DFT results

[BLYP] ReCoB2 (space group Amm2) (remark: doubtful: it includes the strain energy of another functional's geometry): formation energy from the elements = -0.1 eV atom⁻¹
[r2SCAN] InCl2Br (space group C2/m) (remark: doubtful: it includes the strain energy of another functional's geometry): formation energy from the elements = -1.3 eV atom⁻¹
[HSE06] LaNiCuZn (space group R3m): formation energy from the elements = -0.3 eV atom⁻¹
[LDA] GaAl2As3 (space group C222): formation energy from the elements = -0.4 eV atom⁻¹
[MS2] MgIn2Se4 (magnesium indium selenide) (space group I-42m) (remark: doubtful: it includes the strain energy of another functional's geometry): formation energy from the elements = -0.8 eV atom⁻¹
[PBEsol] ordered In0.4Ga0.6P0.8As0.2 (space group Imm2): formation energy from the elements = -0.3 eV atom⁻¹
[LAK] Y2Ir2Ag (space group Immm) (remark: doubtful: it includes the strain energy of another functional's geometry): formation energy from the elements = -0.7 eV atom⁻¹
[MACE-MPA-0 (machine-learned potential)] RbYSnBr6 (space group P312): formation energy from the elements = -1.7 eV atom⁻¹
[RPA@r2SCAN] TiOs2Ge (space group Fm-3m): formation energy from the elements = -0.4 eV atom⁻¹
[r2SCAN] MgCd2O3 (space group P3m1): formation energy from the elements = -1.7 eV atom⁻¹
[revTPSS] CsLaO2 (space group R3m): formation energy from the elements = -2.6 eV atom⁻¹
[PBEsol] Ge3Pb3C2 (space group Cm): formation energy from the elements = 0.7 eV atom⁻¹